Within DFT (r2SCAN), CoTiGe (space group P-6m2) is found to have an average DOS within approximately ±0.4 eV of the Fermi level of 0.581 states/eV per atom, a DOS spin polarization near E_F of 7.13 %, a highest phonon frequency at q = 0 for the cell used in the calculation of 311.4 cm⁻¹ and a largest local spin magnetic moment μ_spin of 0.873 μ_B.
Ga2TeSe (space group P-6m2) (+2.4% uniaxial strain along [11-20]) was studied in vdW-DF2, where its E_strain equals 2.790 meV per atom and its uniaxial tensile stress (negative in compression) equals 1.188 GPa.
Ga-III was studied in DFT-PBEsol, where its average DOS within approximately ±0.2 eV of the Fermi level equals 0.348 states/eV per atom, its ⟨v_F⟩ equals 17.28 10⁵ m/s, its directionally averaged bare plasma frequency equals 12.68 eV, its basal-plane Drude plasma energy ħω_p equals 12.49 eV, its Drude plasma energy ħω_p along the c axis equals 13.06 eV and its mean ρ_0 × λ over crystal directions equals 5.435 10⁻¹⁶ Ω m².
Within hybrid DFT (HSE06), Sr6HfO8 (space group Fm-3m) is found to have an average volume per atom of 17.3 Å^3/atom.
Al4TaSc (space group F-43m) was studied in DFT-PBEsol, where its enthalpy of formation equals -0.34 eV per atom.
Within SevenNet-0 (machine-learned potential), SnAu2MgBa (space group I-4m2) is found to have a C44 of 16.04 GPa, a Poisson's ratio (Hill) of 0.383, a polycrystalline longitudinal sound velocity of 2.835 km s⁻¹, a transverse sound velocity v_t of the polycrystalline aggregate of 1.237 km s⁻¹ and a Debye characteristic temperature from elastic data of 139.6 K.
Within PET-OMat-S+D3(BJ) (machine-learned potential), CdSrAsI (space group R-3m) (biaxial ε_∥ = -2%, (0001) plane) is found to have an E_strain of 5.664 meV per atom and a mean in-plane stress σ_∥ (positive = tensile) of -1.491 GPa.
Pd3Pt (space group P-6m2) was studied in hybrid DFT (HSE06) (remark: doubtful: it includes the strain energy of another functional's geometry), where its enthalpy of formation equals 0.03 eV per atom.
RuTi2ScN (space group I4/mcm) was studied in DFT-PBEsol, where its average volume per atom equals 13.9 Å^3/atom.
Within DFT (r2SCAN), Al4NP2Sb (space group P-4m2) (biaxial ε_∥ = +0.8%, (110) plane) is found to have an average volume per atom of 19.3 Å^3/atom.
When Na3Sb (hexagonal, P63/mmc) is measured, the band gap is 1.1 eV (n-type photocathode). cubic Na3Sb (space group Fm-3m) (biaxial ε_∥ = +1.5%, (001) plane) was studied in N12-SX, where its calculated minimum direct band gap equals 0.861 eV.
ordered Zn0.8Cd0.2S (space group I-4m2) was studied in DFT (r2SCAN), where its average volume per atom equals 20.6 Å^3/atom.